Calculated properties

* HgMnGe₂Te₂O₁₂ (space group P3̄, trigonal), (0001) slab, on: cation: r²SCAN+U adsorption energy for H₂O bound to a cationic metal or metalloid centre -1.14 eV, adsorption energy for NH₃ bound to a cationic metal or metalloid centre -1.51 eV, adsorption energy difference (H₂O minus NH₃) at a metal or metalloid cation site 0.37 eV
* Ti8O15 (space group P-1), (103) surface: r²SCAN+U adsorption energy for H₂O bound to a cationic metal or metalloid centre -1.64 eV, adsorption energy for NH₃ bound to a cationic metal or metalloid centre -1.66 eV, adsorption energy difference (H₂O minus NH₃) at a metal or metalloid cation site 0.03 eV
* Ni₁₂Rh₂O₁₅ (space group C2/m, monoclinic), (102̄) slab, on: cation: r²SCAN+U adsorption energy for H₂O bound to a cationic metal or metalloid centre -1.05 eV, adsorption energy for NH₃ bound to a cationic metal or metalloid centre -1.60 eV, adsorption energy difference (H₂O minus NH₃) at a metal or metalloid cation site 0.54 eV
* tetragonal cerium niobate, (001) slab: r²SCAN+U adsorption energy for H₂O bound to a cationic metal or metalloid centre -0.97 eV, adsorption energy for CO bound to a cationic metal or metalloid centre -0.34 eV, adsorption energy difference (CO minus H₂O) at a metal or metalloid cation site 0.63 eV